## BaSiF6 [R-3, rhombohedral], lattice parameters set to SrSiF6 values
r2SCAN meta-GGA results
mean electron effective mass: 0.58 electron masses

## Cu2GaAlS4 [I-4, tetragonal], [110] axis strained uniaxially by +1.5%
DFT (PBEsol) results
mean electron effective mass: 0.18 electron masses

## β-TeO2 [Pbca, orthorhombic]
rev-vdW-DF2 results
mean electron effective mass: 0.50 electron masses

## C28H22O2S4 [P2_1/c, monoclinic]
HSE06+D3(BJ) results
remark: doubtful: the cell isn't fully relaxed
mean electron effective mass: 3.02 electron masses

## LiGe2P3 [Cc]
DFT (PBEsol) results
mean electron effective mass: 0.23 electron masses

## orthorhombic BeSiN2, under biaxial strain of +0.75% in the (001) plane
rSCAN results
mean electron effective mass: 0.48 electron masses

## HfTi3O8 [Immm, orthorhombic], [100] axis strained uniaxially by +1.6%
DFT (PBEsol) results
mean electron effective mass: 1.00 electron masses

## hexagonal LiO, [1-100] axis strained uniaxially by -0.75%
HSE06 hybrid DFT results
mean electron effective mass: 0.83 electron masses

## triclinic Mg2V2O7, under biaxial strain of +1.5% in the (001) plane
r2SCAN+D3(BJ) results
remark: doubtful
mean electron effective mass: 4.84 electron masses

## AlGaTe2 [Cm], +1.5% biaxial strain in the (001) plane
DFT-LDA results
remark: doubtful
mean electron effective mass: 0.27 electron masses

## SrSiO3 [Pm-3m], -1.5% biaxial strain in the (001) plane, other dimensions held
rSCAN results
mean electron effective mass: 0.35 electron masses

## BaP2O4H4 [Ccce, orthorhombic], [001] axis strained uniaxially by +1%
MS-B86bl results
mean electron effective mass: 0.73 electron masses

## Cs2SrZn2S4 [C2/m]
DFT (PBEsol) results
mean electron effective mass: 0.28 electron masses

## CuAlBr4 [I-4, tetragonal]
AM05 results
mean electron effective mass: 0.41 electron masses

## CsNa2SbSe4 [I-42m], +1.6% uniaxial strain along [100]
mBEEF results
mean electron effective mass: 1.09 electron masses

## CdZrSi2O7 [C2, monoclinic]
MS2 results
mean electron effective mass: 0.53 electron masses

## Cs4RbAuO2Te [P4/mmm, tetragonal], lattice parameters set to Cs4RbAuO2Se values
HSE06 hybrid DFT results
remark: doubtful
mean electron effective mass: 0.86 electron masses

## Ba3RhC3N3 [P6_3/m, hexagonal]
DFT (PBEsol) results
mean electron effective mass: 0.72 electron masses

## Li2SnGeS4 [Cm, monoclinic], under biaxial strain of -1% in the (100) plane
DFT-LDA results
mean electron effective mass: 0.44 electron masses

## Rb2PtBrCl2I [Amm2]
DFT (PBEsol) results
mean electron effective mass: 0.60 electron masses

## MgSc2SiN4 [I-42m], on the lattice of MgGa2SiN4
TASK results
mean electron effective mass: 0.72 electron masses

## Sn3Si3N8 [R3, rhombohedral]
DFT (PBEsol) results
mean electron effective mass: 0.23 electron masses

## C4H7N3S2 [P21/c]
r2SCAN+D3(BJ) results
remark: doubtful: the cells may differ in a second way, such as a distortion that only some of them made, so their differences needn't come from the stated change
mean electron effective mass: 0.78 electron masses

## C5H3I2N [Fmm2, orthorhombic], under 2 GPa
PBEsol+D3(BJ) results
mean electron effective mass: 0.70 electron masses